Calculated properties

trigonal Ag₂InAlO₄ (P3, No. 143)
functional: r2SCAN
ΔE_f: -1.66 eV atom⁻¹

WNi3Cu2 (Cm)
functional: r2SCAN
ΔE_f: -0.03 eV atom⁻¹

rhombohedral Na₂TcPb (R3m, No. 160)
functional: r2SCAN
ΔE_f: -0.12 eV atom⁻¹

tetragonal YTe₂ (P4/nmm, No. 129)
functional: r²SCAN+rVV10
ΔE_f: -1.38 eV atom⁻¹

GdCo4B (P6/mmm)
functional: r2SCAN
ΔE_f: -0.20 eV atom⁻¹

trigonal InAl₂TiO₆ (P3̄1m, No. 162)
functional: r²SCAN+U
ΔE_f: -2.70 eV atom⁻¹

rhombohedral Li₃In₃Sn₅ (R3m, No. 160)
functional: r²SCAN+rVV10
ΔE_f: -0.23 eV atom⁻¹

monoclinic Nb₂Cu₂B (C2/c, No. 15)
functional: r2SCAN
ΔE_f: -0.29 eV atom⁻¹